Simulation summary

When orthorhombic GeSSe (I212121) is calculated with PET-OMat-S (machine-learned potential), the volume per atom is 27.8 Å³/atom.

We ran DFT-PBEsol on rhombohedral ordered Hf1.5Zr1.5N4 (R-3m) and found that its volume per atom is 13.2 Å³/atom.

We ran DFT (LDA) on the pyrite-type Bi2Pt (001) surface (Pa-3) (13.4 Å slab) and found that its electron work function is 4.18 eV.

We ran DFT-PBE on S substituting for Se in PdSe2 (Pa-3) (1 in 16) and found that its ΔE_sub is 0.20 eV.

When the rhombohedral ordered ZnS0.5Se0.5 (11-20) surface (R3m) (3.9 Å slab) is calculated with SevenNet-0 (machine-learned potential), the surface energy per unit area is 0.28 J/m^2.

We ran PBE+D4 on the cubic Cl2Sr (111) surface (8.0 Å slab) and found that its surface energy per unit area is 0.27 J/m^2.

We ran r2SCAN+D3(BJ) on 2H-GaS and found that its lattice parameter a is 3.576 Å and its length of lattice vector c is 15.57 Å. Experimentally, it has a = 3.587 Å (GaS type).

When a 2D slab of trigonal ordered PtSe1.5Te0.5 (P3m1) (layer count 1) is calculated with DFT (LDA) (remark: doubtful), the electron affinity χ is 5.19 eV.

When rhombohedral CdGeO6SiZn (R3) is calculated with DFT-PBEsol (remark: doubtful), the reciprocal of the direction-averaged inverse hole effective mass is 2.201 m_0.

When the B27 SiTi (001) surface (7.5 Å slab) is calculated with DFT-PBE, the N(E) within ~0.2 eV of E_F is 1.067 states/eV per atom.

When an O-on-N substitution (ON) in hexagonal HfMoN2 (P-6m2) (1 in every 18 substituted) is calculated with WC, the N(E) within ~0.4 eV of E_F is 0.316 states/eV per atom.

When the (11-20) surface of Al4P2S3 (P-6m2) (11.3 Å film) is calculated with DFT-PBE, the calculated bandgap is 0.00 eV.

When tetragonal ordered In0.5Al0.5N (I-42d) is calculated with DFT-r2SCAN (remark: doubtful: it includes the strain energy of another functional's geometry), the formation energy per atom is -0.87 eV atom⁻¹.

We ran DFT-PBEsol on the orthorhombic GeSi5 (010) surface (Imm2) (film thickness: 11.6 Å, termination: H) and found that its electron affinity χ is 3.72 eV.

We ran DFT (LDA) on a neutral Ta vacancy in TiTaAl6 (Cmmm) (32-atom cell) and found that its N(E) within ~0.4 eV of E_F is 0.329 states/eV per atom.

When the rhombohedral C2ScTa (11-20) surface (R-3m) (6.4 Å slab) is calculated with DFT-PBE, the electron work function is 3.48 eV.

When tetragonal C3NbTa2 (I4/mmm) is calculated with PET-OMat-S (machine-learned potential), the volume per atom is 11.3 Å³/atom.

When the trigonal MoW2 (10-10) surface (P-3m1) (3.8 Å slab) is calculated with MACE-MPA-0 (machine-learned potential), the surface energy per unit area is 3.33 J/m^2.

We ran DFT-PBEsol on MgCdSSe (Pmm2) and found that its volume per atom is 25.3 Å³/atom.

When a 2D slab of orthorhombic C (Fmmm) (4-layer stack) is calculated with DFT (LDA), the cleavage energy E_cl is 0.13 J/m^2.

We ran MACE-MPA-0+D3(BJ) (machine-learned potential) on a neutral Ga vacancy (site 1 of 2) in Ga2Al2BP5 (Cm) (30-atom cell, from the pure elements) and found that its ΔE_f is 2.75 eV.

We ran DFT-PBEsol on Zn4SO3 (Pm-3m) and found that its volume per atom is 11.3 Å³/atom.

We ran PBEsol+D3 on a neutral Be-on-P antisite (site 3 of 3) in Li3AgBe4P4 (I4mm) (24-atom cell) and found that its calculated energy gap between occupied and unoccupied states is 0.000 eV.

We ran DFT (LDA) on monoclinic Al3N6Sc2Y (Cm) and found that its reciprocal of the direction-averaged inverse hole effective mass is 0.673 m_0.

When the tetragonal Co2InZr2 (100) surface (P4/mbm) (7.1 Å slab) is calculated with DFT-PBEsol, the N(E) within ~0.2 eV of E_F is 0.783 states/eV per atom.

When monoclinic ordered Hf0.5Zr0.5O2 (C2/m) is calculated with PBE+D3(BJ), the volume per atom is 14.0 Å³/atom.

When trigonal ordered ZrGe0.75Sn0.25 (P3m1) (biaxially strained by +2.4% in the ordered crystal's own (0001) plane) is calculated with DFT (LDA), the N(E) within ~0.4 eV of E_F is 0.790 states/eV per atom.

When the monoclinic As2In2MoW (100) surface (C2/m) (14.0 Å slab) is calculated with DFT-PBEsol, the N(E) within ~0.2 eV of E_F is 0.653 states/eV per atom.

When a Fe-on-Ti substitution (FeTi) in tetragonal BaO6SrTi2 (I4mm) (1 in every 6 substituted) is calculated with DFT-PBEsol, the ΔE_sub is 6.39 eV.

We ran DFT-PBE on a 2D slab of monoclinic HfSe2SnTe2 (P2/m) (2-layer stack) and found that its electron work function is 5.57 eV.

When a Sb-on-Pb substitution (SbPb) in rhombohedral CdPbTe2 (R-3m) (1 in every 7 substituted) is calculated with DFT-PBE, the N(E) within ~0.4 eV of E_F is 0.163 states/eV per atom.

When the cubic BiPtY (110) surface (F-43m) (4.8 Å slab) is calculated with DFT-PBE, the electron affinity χ is 3.42 eV.